optPBE-vdW gives the Lu_Zr defect in MgZrNb2O8 (space group P2) (1/4 substitution) a M_tot per cell of 0.999 μ_B and a maximum spin magnetic moment on a single atom of 0.070 μ_B.
PBEsol gives the I_Te defect (site 5 of 5) in Be3Zn3SeTe5 (space group P3m1) (1/15 substitution) (remark: doubtful) a M_tot per cell of 0.456 μ_B and a maximum spin magnetic moment on a single atom of 0.032 μ_B.
r²SCAN predicts that the Lu_Nb defect in InNbO4 (space group P2/c) (1/4 substitution) has a M_tot per cell of 2 μ_B and a maximum spin magnetic moment on a single atom of 0.593 μ_B.
LDA gives the Si_S defect in tungstenite (WS2) (space group P63/mmc) (1/16 substitution) (remark: doubtful) a M_tot per cell of 0.188 μ_B and a maximum spin magnetic moment on a single atom of 0.105 μ_B.
r2SCAN+D3(BJ)-ATM predicts that As substituting for O (site 1 of 3) in Ta2O5 (space group Pmmn) (5% As) has a M_tot per cell of 1 μ_B and a maximum spin magnetic moment on a single atom of 0.451 μ_B.
PBEsol predicts that the Br_O defect (site 3 of 5) in y-Y2Si2O7 (1/28 substitution) has a M_tot per cell of 1 μ_B and a maximum spin magnetic moment on a single atom of 0.055 μ_B.
r2SCAN+rVV10 predicts that the Vac_N⁰ defect (next to 2 Al and 2 Ga) in ordered Ga0.25Al0.75N (space group P-4m2) (supercell of 32 atoms) (remark: doubtful) has a M_tot per cell of 0.500 μ_B and a maximum spin magnetic moment on a single atom of 0.019 μ_B.
r2SCAN+D3(BJ) gives the Te_Br defect (4-fold site) in CsBr3 (space group Pnma) (1/24 substitution) a M_tot per cell of 1 μ_B and a maximum spin magnetic moment on a single atom of 0.370 μ_B.